First-principles data

* SiO₂ on fully strained Si₀.₅Ge₀.₅(001) (a_∥ = a_Si), Si dangling bond (backed by two Si and one Ge, a model of the Pb1 centre) near the interface, 1.0 Å into the Si0.5Ge0.5 from interface 1, total charge -1, reaction: Si-H + H in a bond of the channel → bare Si + H2: HSE06 hybrid DFT (remark: one path at one site in one model; the bonds that change differ from those named; this method missed its lab check) energy of the initial state relative to the neutral dangling bond alone, H2 in the gas and an electron at the conduction edge of Si0.5Ge0.5 -0.19 eV, energy of the transition state relative to the neutral dangling bond alone, H2 in the gas and an electron at the conduction edge of Si0.5Ge0.5 1.05 eV